DFT results

Calculations on interstitial B in Hf7As4 (C2/m) with r2SCAN yield a binding energy for single-B insertion of -0.11 eV, a relaxation volume Ω_rel of an interstitial boron atom of 7.6 Å3 and a change in total magnetic moment of the cell on adding one B atom of -0.80 Bohr magnetons. Calculations on a B interstitial defect in cubic ScZr3N (#221) with r2SCAN yield a binding energy for single-B insertion of 0.63 eV, a relaxation volume Ω_rel of an interstitial boron atom of 8.4 Å3 and a change in total magnetic moment of the cell on adding one B atom of 0.00 Bohr magnetons. Calculations on interstitial B in monoclinic Pd6B (#15) with r2SCAN yield a binding energy for single-B insertion of 0.90 eV, a relaxation volume Ω_rel of an interstitial boron atom of 8.4 Å3 and a change in total magnetic moment of the cell on adding one B atom of 0.00 Bohr magnetons. Calculations on interstitial B in CuGe12Si16P3 (P1) with r2SCAN (remark: may include the filling of a band, with the framework broken) yield a binding energy for single-B insertion of -1.81 eV. With PBEsol, we obtain for a B interstitial defect in tetragonal ZnZr8N4 (#87) a binding energy for single-B insertion of 0.40 eV, a relaxation volume Ω_rel of an interstitial boron atom of 5.4 Å3 and a change in total magnetic moment of the cell on adding one B atom of 0.00 Bohr magnetons. With r2SCAN, we obtain for interstitial B in Gd3Ga5O12 (Ia-3d) (remark: may include the filling of a band) a binding energy for single-B insertion of -3.94 eV. Calculations on a B interstitial defect in hexagonal Ti2AlN (#194) with r2SCAN yield a binding energy for single-B insertion of -0.89 eV, a relaxation volume Ω_rel of an interstitial boron atom of 0.0 Å3 and a change in total magnetic moment of the cell on adding one B atom of 0.00 Bohr magnetons. With r2SCAN, we obtain for a B interstitial defect in tetragonal HfPt8 (#139) a binding energy for single-B insertion of 0.34 eV, a relaxation volume Ω_rel of an interstitial boron atom of 9.4 Å3 and a change in total magnetic moment of the cell on adding one B atom of 0.00 Bohr magnetons. With r2SCAN, we obtain for a B interstitial defect in tetragonal GaTi8N4 (#87) a binding energy for single-B insertion of -0.25 eV, a relaxation volume Ω_rel of an interstitial boron atom of 6.8 Å3 and a change in total magnetic moment of the cell on adding one B atom of 0.00 Bohr magnetons. Calculations on interstitial B in HgCdTe2 (P-4m2) with r2SCAN+rVV10 (remark: may include the filling of a band) yield a binding energy for single-B insertion of -2.98 eV. With r2SCAN, we obtain for interstitial B in ilmenite-type LiNbO3 (R-3) (remark: with the framework broken) a binding energy for single-B insertion of -0.88 eV. Calculations on interstitial B in Ta2S (Pbcm) with r2SCAN yield a binding energy for single-B insertion of -0.70 eV, a relaxation volume Ω_rel of an interstitial boron atom of 6.8 Å3 and a change in total magnetic moment of the cell on adding one B atom of 0.00 Bohr magnetons. Calculations on a B interstitial defect in rhombohedral FeGa (#166) with r2SCAN yield a binding energy for single-B insertion of -1.81 eV, a relaxation volume Ω_rel of an interstitial boron atom of 7.2 Å3 and a change in total magnetic moment of the cell on adding one B atom of -1.88 Bohr magnetons. Calculations on interstitial B in Fe3Pd (Fm-3m) with r2SCAN yield a binding energy for single-B insertion of -1.06 eV, a relaxation volume Ω_rel of an interstitial boron atom of 8.0 Å3 and a change in total magnetic moment of the cell on adding one B atom of -1.78 Bohr magnetons. Calculations on a B interstitial defect in orthorhombic Hf2TaC3 (#62) with r2SCAN yield a binding energy for single-B insertion of -2.96 eV, a relaxation volume Ω_rel of an interstitial boron atom of 8.2 Å3 and a change in total magnetic moment of the cell on adding one B atom of 0.00 Bohr magnetons. Calculations on interstitial B in Sc2(CN2)3 (R-3c) with r2SCAN (remark: with the framework broken) yield a binding energy for single-B insertion of -2.63 eV. Calculations on a B interstitial defect in cubic Sc2Rh6P (#225) with r2SCAN yield a binding energy for single-B insertion of -0.19 eV, a relaxation volume Ω_rel of an interstitial boron atom of 9.3 Å3 and a change in total magnetic moment of the cell on adding one B atom of 0.00 Bohr magnetons. Calculations on interstitial B in hexagonal CaNbB4 (#191) with r2SCAN yield a binding energy for single-B insertion of -3.54 eV, a relaxation volume Ω_rel of an interstitial boron atom of 8.2 Å3 and a change in total magnetic moment of the cell on adding one B atom of 0.00 Bohr magnetons. With r2SCAN, we obtain for a B interstitial defect in monoclinic Ir2Ge5 (#15) a binding energy for single-B insertion of -1.34 eV, a relaxation volume Ω_rel of an interstitial boron atom of 10.4 Å3 and a change in total magnetic moment of the cell on adding one B atom of 0.00 Bohr magnetons. Calculations on interstitial B in orthorhombic Ti3Nb2B6 (#65) with r2SCAN yield a binding energy for single-B insertion of -2.07 eV, a relaxation volume Ω_rel of an interstitial boron atom of 9.5 Å3 and a change in total magnetic moment of the cell on adding one B atom of 0.00 Bohr magnetons. With r2SCAN, we obtain for interstitial B in Gd2Mo3O12 (Pba2) a binding energy for single-B insertion of -0.78 eV, a relaxation volume Ω_rel of an interstitial boron atom of 13.7 Å3 and a change in total magnetic moment of the cell on adding one B atom of 1 Bohr magnetons. Calculations on interstitial B in Ta3W (Immm) with r2SCAN (remark: sensitive to the k-mesh) yield a binding energy for single-B insertion of -0.26 eV. Calculations on a B interstitial defect in orthorhombic Nb5Ge (#65) with r2SCAN yield a binding energy for single-B insertion of -0.30 eV, a relaxation volume Ω_rel of an interstitial boron atom of 10.9 Å3 and a change in total magnetic moment of the cell on adding one B atom of 0.00 Bohr magnetons. Calculations on interstitial B in γ-Nb4N3 (I4/mmm) with r2SCAN (remark: sensitive to the k-mesh) yield a binding energy for single-B insertion of 0.70 eV.